* α-cristobalite SiO₂(101) with 4.9 Q³ silanols/nm², C atom (in C8H13HfO; bonded to 3 H and C) of the adsorbed product of the step O-H* + Hf(MeCp)2Me(OMe) → O-Hf(MeCp)Me(OMe)* + MeCpH, coverage 0.61 per nm²: PBEsol ΔSCF on r2SCAN+rVV10 geometries (remark: its lab check passed, but had no case like this; the product may have lower forms) C 1s core-electron binding energy (CEBE) from the adsorbate-free substrate's vacuum level on a scale anchored to one measured line 290.80 eV
* monoclinic hafnium(IV) oxide [#14], Y substitutional on Hf, charge 0, spin 1/2, about C1 symmetry, nucleus: O with 2 Hf at 1.99 to 2.10 Å and 1 Y at 2.16 Å, 2.9 Å from the atom with the most spin: PBEsol on HSE06 geometries (remark: a lower, rearranged state exists) isotropic part of the ¹⁷O hyperfine tensor -4.11 MHz, b(¹⁷O) in A∥ = a + 2b -7.84 MHz, e²qQ/h for ¹⁷O -1.03 MHz, Voronoi atomic spin population ρ 0.051 electrons
* OH-terminated amorphous Al₂O₃ (7.2 OH nm⁻²), reaction O-[C3H9Si]* + Hf(NMe2)4 → O-Hf(NMe2)3* + [C3H9Si]NMe2 (Hf(NMe2)4 = tetrakis(dimethylamido)hafnium) at a full inhibitor layer of (dimethylamino)trimethylsilane (bound by SiMe3(NMe2) + H* → SiC3H9* + C2H7N; 2.7 per nm²), less one molecule per cell,, 1.11 nm² cell: r2SCAN+rVV10 (remark: one patch of a glass that a learned potential made; the slab has a lower form) reacting Si-N distance at the transition state 1.91 angstrom, reacting Hf-O distance at the transition state 2.14 angstrom, reacting Si-O distance at the transition state 2.06 angstrom, reacting Hf-N distance at the transition state 2.26 angstrom
* dissociation of gas-phase MoOBr₂⁺ into MoOBr⁺ and Br: ωB97M-V//ωB97X-D3(BJ) (remark: not checked against measurements) D(0 K) 2.75 eV